{"compound": "alpha-quartz silica", "space_group": "No. 154", "system": "C_Si-H_i, charge -1, C1 symmetry, local vibrational mode: the 2nd highest of 6, a bend or wag of H across its bond to C", "method": "DFT-r2SCAN", "fractional contribution of the defect's hydrogen atom to the kinetic energy of the mode": 0.90, "fractional contribution of the defect's carbon atom to the kinetic energy of the mode": 0.05, "normalized kinetic energy distribution (KED) weight in the mode for a neighboring O atom 1.41 Å away from the defect's C": 0.03, "angle between the c axis and the displacement of the defect H atom [°]": 49}
{"compound": "non-crystalline InGaZnO4 formed by cooling at 3 kelvin per picosecond", "system": "Zn atom (bonded to 4 O; 3.79 Å from the defect) at an O vacancy holding one H (charge -1; as H on metal; the missing O was bonded to 1 In and 2 Ga; nearest metals Ga at 1.6 Å, In at 1.6 Å, Ga at 2.2 Å, In at 3.1 Å and Ga at 3.6 Å)", "method": "HSE06 on r²SCAN geometries", "remark": "such values missed their lab check; a learned potential made the glass; metals trap two of the electrons, and in HSE06 such forms are almost never as stable as charge +1", "⁶⁷Zn NQCC (C_Q) [MHz]": 24.5}
{"compound": "H interstitial in amorphous In2O3", "method": "DD-PBE0", "remark": "a learned potential made the glass; not checked against measurements; some of its traps are shallow in r2SCAN, and may ionise in a larger cell", "inter-site SD of the energy change on going from the hydride to a hydroxyl beside two trapped electrons at net charge -1 [eV]": 0.49}
{"compound": "tungsten disilicide (102) surface", "space_group": "No. 139", "system": "outer planes as cut: Si/W/Si/Si at depths of 0.0/0.4/0.8/1.2 Å, axes: 3.2 × 3.2 × 7.9 Å", "method": "optB88-vdW//rev-vdW-DF2", "remark": "not checked against measurements", "workfunction [eV]": 4.87, "measured": "WSi2 (I4/mmm): work function = 4.62 eV"}